Calculated properties

When the reaction P=O + H2 → P(H)-OH of one molecule with one P=O bond in borophosphosilicate glass with three B and two P to 14 Si (modelled as Si28B6P4O75) (at one 1.45 Å bond picked as typical, with the attacked P bonded to O at 1.45, O at 1.57, O at 1.57 and O at 1.58 Å, and the double bond's O to 1 P, before the molecule comes) is calculated with r2SCAN+rVV10 (remark: the glass is a bond-switching model), the net Bader charge of the phosphorus atom under attack is 3.77 e and the net Bader charge on the double-bond oxygen is -1.46 e. We ran HSE06 ΔSCF on r2SCAN+rVV10 geometries on an O atom (in C8H10O2Ru; bonded to C) of the adsorbed product of the step Ru(dmbd)(CO)3 → Ru(dmbd)(CO)2* + CO (dmbd = 2,3-dimethylbutadiene) on (-111)-oriented monoclinic HfO$_{2}$ after surface hydroxylation (2.3 × 10¹⁴ terminal and 2.3 × 10¹⁴ bridging OH groups/cm²) (surface coverage 0.76 nm⁻²) (remark: not checked against measurements; the product may have lower forms) and found that its core-level O 1s binding-energy shift (relative to O bonded to C in gaseous Ru(dmbd)(CO)3) is -0.96 eV. When Ti/1H-MoTe$_{2}$ monolayer with one upper-face Te monovacancy (one Ti atom, no substrate) is calculated with HSE06+rVV10 on r2SCAN+rVV10 geometries (remark: not checked against measurements; from below, a trap on the path costs more to leave; leaving the opening costs more), the out-of-plane diffusion barrier across the sheet from the top side, from the landing site is 2.81 eV. When antipolar orthorhombic (Pbca) HfO2 with Sc on 6.25% of the cation sites and compensating vacancies on 1.56% of the O sites (clamped to the polar phase's (001) plane at +1% biaxial strain, in its own lowest orientation, one quasi-random Hf30Sc2O63 cell) is calculated with DFT-LDA (remark: not checked against measurements), the total energy difference with respect to the Pca2_1 ferroelectric film is -19.7 meV per formula unit.